DFT results

formula & case & functional & remark & energy change for the same dissociation on going from isolated reactants to the most stable product identified (whose bonding need not match the equation) [eV] \\
\hline
bare monoclinic ZrO2(-111) & etch step SF6(g) → F (on 1 Zr) + F (on 2 Zr) + SF4 (on 1 Zr), where the SF4 is held only through its F, with no bond from its S to the surface (SF6 breaking its S-F bond), 1.33 nm² cell & RPBE//r2SCAN+rVV10 & not checked against measurements & -0.86 \\